Calculated properties

We ran DFT-PBE on lanthanum bismuth aluminum oxide (LaBiAl2O6) (R32, No. 155) (-0.75% biaxial strain in the (0001) plane) and found that its conduction-band effective mass is 0.33 m_0.
When tantalum niobium bismuth oxide (TaNb2BiO10) (Amm2, No. 38) (on the lattice of TaNb2VO10) is calculated with DFT-PBE, the conduction-band effective mass is 0.98 m_0.